Simulation summary

formula & symmetry & system & theory & result \\
\hline
Hg2Zn3S2Te3 & R3m & +3% uniaxial strain along [1-100] & Stillinger-Weber (force field) & strain energy E$_s$ 4.445 meV per atom; stress along the uniaxial loading direction (positive for tension) 1.756 GPa \\
WRh2Ga & I4/mmm & - & MACE-MPA-0 (machine-learned potential) & lowest zone-center optical phonon frequency (negative if imaginary) 85.86 1/cm \\